{"compound": "Ga7P3As3Sb", "space_group": "#160", "system": "+2.4% axial strain along [0001] at fixed cross-section", "method": "DFT (PBEsol)", "strain energy [meV per atom]": 5.630, "σ_uniaxial (tensile > 0) [GPa]": 3.296}
{"compound": "Mo3S3Se2Te", "space_group": "P3m1", "system": "+1.6% uniaxial strain along [1-100], other dimensions held", "method": "BEEF-vdW", "strain energy [meV per atom]": 2.494, "σ_uniaxial (tensile > 0) [GPa]": 2.436}
{"compound": "Be2RbF5", "space_group": "#5", "system": "sheared by +4.5% between the [001] and [010] axes", "method": "DFT (PBEsol)", "strain energy [meV per atom]": 1.071, "τ [GPa]": 0.534}
{"compound": "Sn6Si3Ge", "space_group": "#160", "system": "uniaxial strain ε = +1% along [11-20]", "method": "r2SCAN+rVV10+SOC", "strain energy [meV per atom]": 0.785, "σ_uniaxial (tensile > 0) [GPa]": 0.877}
{"compound": "Al4InP4Sb", "space_group": "#160", "system": "+3% axial strain along [11-20] at fixed cross-section", "method": "DFT (r2SCAN)", "strain energy [meV per atom]": 8.651, "σ_uniaxial (tensile > 0) [GPa]": 3.891}
{"compound": "NiInF6", "space_group": "#148", "system": "uniaxial strain ε = -1.5% along [0001]", "method": "DFT (PBEsol)", "remark": "doubtful", "strain energy [meV per atom]": 0.502, "σ_uniaxial (tensile > 0) [GPa]": -0.865}
{"compound": "Al2InN3", "space_group": "#44", "system": "under biaxial strain of +1% in the (010) plane, other dimensions fixed", "method": "DFT (r2SCAN)", "strain energy [meV per atom]": 3.012, "average in-plane stress (σxx + σyy)/2 (tensile > 0) [GPa]": 4.277}
{"compound": "Cd2Hg3Te5", "space_group": "R3m", "system": "-3% biaxial strain in the (0001) plane", "method": "Stillinger-Weber (force field)", "strain energy [meV per atom]": 14.52, "average in-plane stress (σxx + σyy)/2 (tensile > 0) [GPa]": -2.355}
{"compound": "MoWSnS6", "space_group": "#8", "system": "uniaxial strain ε = +2% along [010]", "method": "MACE-MPA-0+D3(BJ) (machine-learned potential)", "strain energy [meV per atom]": 4.327, "σ_uniaxial (tensile > 0) [GPa]": 3.530}
{"compound": "AlGa2BP4", "space_group": "#38", "system": "uniaxial strain ε = -4.5% along [010]", "method": "DFT (LDA)", "strain energy [meV per atom]": 20.19, "σ_uniaxial (tensile > 0) [GPa]": -8.171}
{"compound": "ZnRhV", "space_group": "#129", "system": "under biaxial strain of -3% in the (001) plane, other dimensions fixed", "method": "PET-OMAD-S (machine-learned potential)", "strain energy [meV per atom]": 31.43, "average in-plane stress (σxx + σyy)/2 (tensile > 0) [GPa]": -13.77}
{"compound": "ZnHgSeS", "space_group": "#9", "system": "uniaxial strain ε = -1.2% along [010]", "method": "DFT (PBEsol)", "strain energy [meV per atom]": 0.677, "σ_uniaxial (tensile > 0) [GPa]": -0.763}